DFT results

We ran DFT (r2SCAN) on Fe3Pt12Ga (space group P4/mmm, no. 123) and found that its DOS at the Fermi level (SOC included) is 0.72 per eV per atom.
When FePO4 (space group P-1, no. 2) is calculated with r²SCAN+U, the splitting between the top valence band and the next same-spin band is 0.00 eV.
When RaCaAs2 (space group P-6m2, no. 187) is calculated with r²SCAN+rVV10, the volume per atom is 32.7 Å3/atom.
When Ta6Nb3Ru (space group P2_1/m, no. 11) is calculated with DFT (r2SCAN), the N(E_F) is 1.08 per eV per atom.
We ran r²SCAN+rVV10 on C10H12Cl2N4O2Zn (space group P-1) and found that its E(VB) − E(VB−1) is 0.00 eV.
We ran r²SCAN+rVV10 on Ba2Au4SnSb3 (space group P-4m2, no. 115) and found that its intraband plasma frequency is 3.38 eV, its v_F,rms is 6.05 ×10⁵ m/s, its resistivity–mean free path product (ρλ) is 28.5 ×10⁻¹⁶ Ω m², its lowest free-carrier plasma energy is 2.49 eV, its ω_p,max is 3.74 eV and its ρλ product along the best axis is 23.3 ×10⁻¹⁶ Ω m².
When Sn3Sb8 (space group R-3m, no. 166) is calculated with r²SCAN+rVV10, the partial DOS of Sn 5s states at E_F per eV and Sn atom is 0.036, the partial DOS of Sn 5p states at E_F per eV and Sn atom is 0.23, the partial DOS of Sb 5s states at E_F per eV and Sb atom is 0.023 and the partial DOS of Sb 5p states at E_F per eV and Sb atom is 0.14.
We ran DFT (r2SCAN) on YZr3Zn4 (space group R-3m, no. 166) and found that its volume per atom is 19.3 Å3/atom.